Simulation summary

schreibersite (Fe3P)
functional: PBE+D3
spin moment of iron: 2.12 μB
experiment: ordered moment = 2.12 μB (Fe3P type, for Fe, Fe(I) site, neutron diffraction)